GGA-PBEsol run on silicon (100)-(2×1) surface with one NH₂ group and one hydrogen atom per dimer and the groups lined up on one side of the row, band of the rock of NH2 bonded to Si (mixed with the rock of CH3 bonded to Si; 2 modes per cell) at the reacting site after the step N-H* + SiMe3(NMe2) → N-SiMe3* + HNMe2, 1.2 nm² cell (remark: not checked against measurements; the product may have lower forms) finished: integrated IR absorption intensity per cell, polarised along the surface normal = 1.6 km/mol
GGA-PBEsol run on (101)-oriented alpha-cristobalite SiO₂ with 4.9 Q3 Si-OH surface sites per nm², band of the antisymmetric C-H stretch of CH3 bonded to C (the higher in wavenumber of 2 such; 2 modes per cell) at the reacting site after the step O-H* + Hf(MeCp)2Me(OMe) → O-Hf(MeCp)2(OMe)* + CH4, 1.6 nm² cell (remark: not checked against measurements; the product may have lower forms; rough, from few k-points) finished: in-plane infrared intensity Ix + Iy per cell = 7.8 km/mol